DFT (r2SCAN) run on RhPd5In2 (Pbam) finished: Im ε_inter at ħω = 0.5 eV = 85, Im ε_inter at ħω = 0.75 eV = 44, Im ε_inter at ħω = 1 eV = 33, Im ε_inter at ħω = 1.25 eV = 28, Im ε_inter at ħω = 1.5 eV = 29, Im ε_inter at ħω = 2 eV = 24
DFT (r2SCAN) run on tetragonal Ir3RuSi4Zr2 (P-4m2), 193Ir Mössbauer parameters finished: site-averaged isomer shift δ_IS (rel. to Ir metal) = 1.06 mm/s
DFT (r2SCAN) run on monoclinic O5PPt (C2/c) finished: optical dielectric constant (real part, 633 nm) = 4.1, imaginary part of the dielectric constant at a wavelength of 633 nm = 1.1
r2SCAN+U run on monoclinic CoO5PuSr (C2/c) finished: hole effective mass along [010] = 8.5 mₑ, m_h at 4° to [100] = 12 mₑ, hole mass 4° off the ab-plane normal = 33 mₑ
DFT (r2SCAN) run on tetragonal Pt6SnZn (P4/mmm) finished: ħω_p = 4.21 eV, √⟨v_F²⟩ = 3.76 ×10⁵ m/s, resistivity–mean free path product (ρλ) = 11.1 ×10⁻¹⁶ Ω m², smallest principal plasma frequency = 4.19 eV, ω_p,max = 4.22 eV, resistivity–mean free path product along the best axis = 11.0 ×10⁻¹⁶ Ω m²
DFT (r2SCAN) run on LaRhAl (Pnma) finished: elastic stiffness C11 = 120 GPa, elastic stiffness C12 = 81.5 GPa, elastic stiffness C13 = 60.3 GPa, elastic stiffness C22 = 125 GPa, elastic stiffness C23 = 88.5 GPa, elastic stiffness C33 = 120 GPa
r2SCAN+rVV10 run on trigonal Br6NpTl2 (P-31m) finished: density = 5.37 g/cc
DFT (r2SCAN) run on orthorhombic BaGePt3Si (Cmcm) finished: spectral reflectance R(λ) at 450 nm = 46 %, spectral reflectance R(λ) at 550 nm = 40 %, spectral reflectance R(λ) at 633 nm = 44 %, spectral reflectance R(λ) at 650 nm = 45 %
DFT (r2SCAN) run on monoclinic CsKO4Tc (P21/m) finished: E_hull = 32 meV/atom, crystal binding energy relative to isolated atoms = 4.56 eV atom⁻¹, density = 3.53 g/cc
DFT (r2SCAN) run on monoclinic MnNiSi2 (Cm) finished: largest on-site spin moment (sphere-integrated) = 1.12 μ_B
DFT (r2SCAN) run on orthorhombic BaCu5Ga7 (Imm2) finished: width of the hyperbolic region = 0.00 eV, average interband ε₂ between 800 and 2500 nm = 57
r2SCAN+U+rVV10 run on monoclinic Cl5CuRbTl (C2/c) finished: mean Bader atomic volume of rubidium = 28.1 Å³, mean Bader atomic volume of thallium = 18.4 Å³, mean Bader atomic volume of copper = 15.0 Å³, mean Bader atomic volume of chlorine = 31.8 Å³
r2SCAN+rVV10 run on orthorhombic BaCuSeTe2Y (Cmcm) finished: enthalpy of formation = -1.61 eV atom⁻¹
DFT (r2SCAN) run on monoclinic neodymium hydroxychloride (P21/m) (remark: 4f levels left out) finished: band-gap shift per unit pressure = 10.6 meV/GPa, theoretical volume deformation potential of the band gap a_V = -0.60 eV, theoretical direct band gap deformation potential ∂E_g,dir/∂ln V = -0.60 eV, hydrostatic bulk modulus = 57.2 GPa
DFT (r2SCAN) run on orthorhombic Ni2Sc6Si (Immm) finished: bulk resistivity times mean free path along the axis where the product is largest = 44.4 ×10⁻¹⁶ Ω m²
r2SCAN with spin–orbit coupling run on MgGeP2 (P-4m2) finished: spin-splitting energy ΔE (VB) = 0.00 meV, energy separation of the spin-split conduction bands = 0.00 meV
DFT (r2SCAN) run on triclinic CoMnO4 (P-1) finished: average on-site plus induced spin moment μ_s per Co = 0.88 μ_B, average on-site plus induced spin moment μ_s per Mn = 2.75 μ_B
r2SCAN+U+rVV10 run on rhombohedral Cl12CsCu4Pb3 (R32) finished: magnetization M = 0.05 μB/atom
DFT (r2SCAN) run on MgAg3Al2 (P4/mmm) finished: optical dielectric constant (real part, 633 nm) = -16, imaginary part of the dielectric constant at a wavelength of 633 nm = 26
DFT (r2SCAN) run on hexagonal Mg6YZr (P-6m2) finished: unscreened Drude plasma frequency ħω_p = 2.89 eV, lowest bare plasma energy over all polarisations = 2.72 eV, lowest plasmon frequency = 12.08 eV, −Re(ε)/Im(ε) at a wavelength of 633 nm = 0.31, solar absorptance of an opaque sample = 40 %, daylight transmission at 10 nm thickness = 24 %
DFT (r2SCAN) run on cubic CuGaIr2 (Fm-3m) finished: 5d-projected local density of states at the Fermi level per eV per iridium atom = 1.27, 3d-projected local density of states at the Fermi level per eV per copper atom = 0.77, 4s-projected local density of states at the Fermi level per eV per gallium atom = 0.023, 4p-projected local density of states at the Fermi level per eV per gallium atom = 0.12
DFT (r2SCAN) run on tetragonal Al6AuBa (P4/mmm) finished: mean Bader atomic volume of barium = 25.9 Å³, mean Bader atomic volume of gold = 38.0 Å³, mean Bader atomic volume of aluminum = 17.6 Å³
r2SCAN+U run on monoclinic Cl6CoCuRb2 (C2/m) finished: Cu quadrupolar coupling magnitude = 62.9 MHz, Cu NQR frequency ν_NQR (highest line) = 31.5 MHz, electric field gradient V_zz at Co = 8.47 ×10²¹ V/m², Co quadrupolar asymmetry parameter η_Q = 0.31, Co quadrupolar coupling magnitude = 86.0 MHz, Co NQR frequency ν_NQR (highest line) = 18.2 MHz
DFT (r2SCAN) run on trigonal AsInLi (P-3m1) finished: Bader partial charge averaged over Li sites = 0.87 e, Bader partial charge averaged over In sites = 0.58 e, Bader partial charge averaged over As sites = -1.45 e
DFT (r2SCAN) run on monoclinic K4N3Re (C2/c) finished: Bader partial charge averaged over K sites = 0.79 e, Bader partial charge averaged over Re sites = 1.30 e, Bader partial charge averaged over N sites = -1.48 e
DFT (r2SCAN) run on monoclinic AgIr3La6 (P21/m) finished: elastic stiffness C11 = 69.8 GPa, elastic stiffness C12 = 44.5 GPa, elastic stiffness C13 = 38.2 GPa, elastic stiffness C22 = 91.2 GPa, elastic stiffness C23 = 41.8 GPa, elastic stiffness C33 = 65.5 GPa
DFT (r2SCAN) run on trigonal Se3Ti2 (P-31c) finished: Bader partial charge averaged over Ti sites = 1.57 e, Bader partial charge averaged over Se sites = -1.05 e
DFT (r2SCAN) run on YRh4In6 (I-42m) finished: unscreened Drude plasma frequency ħω_p = 2.67 eV, lowest bare plasma energy over all polarisations = 2.23 eV, lowest plasmon frequency = 11.54 eV, −Re(ε)/Im(ε) at a wavelength of 633 nm = 0.28, solar absorptance of an opaque sample = 41 %, daylight transmission at 10 nm thickness = 31 %
r2SCAN+rVV10 shifted to the HSE06 gap run on Tl4USe4 (C2/m) finished: theoretical absorption onset relative to the band gap = 0.54 eV, optical absorption edge at 10 μm⁻¹ (direct transitions only) = 2.86 eV, α_dir(589 nm) = 0.031 per μm, ideal solar conversion efficiency of a 0.5 micron thick PV cell without phonon-assisted absorption = 12.1 %
DFT (r2SCAN) run on orthorhombic AlCo2Zr2 (Immm) finished: elastic stiffness C44 = 24.1 GPa, elastic stiffness C55 = 51.9 GPa, elastic stiffness C66 = 66.3 GPa
DFT (r2SCAN) run on monoclinic Ge2NiSr2 (C2/m) finished: C_abs/V of a small sphere in water (400–700 nm) = 21 μm²/μm³, C_abs/V of a small sphere in water (700–1350 nm) = 8.6 μm²/μm³
DFT (r2SCAN) run on monoclinic CrO5Pa (C2) finished: electric field gradient V_zz at Cr = 1.92 ×10²¹ V/m², Cr quadrupolar asymmetry parameter η_Q = 0.85, Cr quadrupolar coupling magnitude = 6.97 MHz, Cr NQR frequency ν_NQR (highest line) = 3.88 MHz